PET-OMAD-S (machine-learned potential) run on trigonal WMoN₂ [P3m1] finished: energy of formation = -0.5 eV per atom
MS2 run on rhombohedral Sc₂GaAlO₆ [R3] (remark: doubtful: it includes the strain energy of another functional's geometry) finished: energy of formation = -3.0 eV per atom